Computed values

Q: What does HSE06 ΔSCF on r2SCAN+rVV10 geometries give for a surface Hf atom (bonded to 3 O and 4 F, and to O of the adsorbate; 2.1 Å below the adsorbate-free surface's top heavy atom) beside intact adsorbed MeOH on fluorinated monoclinic HfO2(-111), with 18.3 F per nm² (coverage 0.76 per nm²) (remark: its lab check passed, but had no case like this; the surface is metastable, as it has a lower form; a bond of the surface opens; less sure for a transition metal in a compound)?
A: The Hf 4f7/2 relative binding energy (substrate line set to zero) is 1.06 eV.